Formula & Symmetry & Case & Method & Remark & Result \\
\hline
orthorhombic Nb2Si4TiW & Pmm2, no. 25 & substitutional Ta on the W site, 1 of 4 replaced & optPBE-vdW & doubtful: it includes the strain energy of another functional's geometry & substitution energy E_sub -0.55 eV \\
monoclinic AlAsIn2PSb & Pm, no. 6 & - & BEEF-vdW & - & reflectivity at 589 nm 38.86 %; n(589 nm) 4.019; imaginary refractive index (589 nm) 1.050; n(193 nm) 0.957; imaginary refractive index (193 nm) 2.280 \\
cubic BaFeO3 & Pm-3m, no. 221 & substitutional K on the Ba site, 1 of 8 replaced & BEEF-vdW & - & mean density of states in a window of roughly ±0.4 eV centred on E_F 0.285 states/eV per atom; net magnetic moment of the simulation cell (spin only) 28.72 Bohr magnetons; maximum site-projected spin moment 2.901 Bohr magnetons \\
hexagonal Mg6Sn3Sr2 (10-10) & P-62m, no. 189 & d_slab = 14.9 Å & vdW-DF2 & - & work function 3.61 eV \\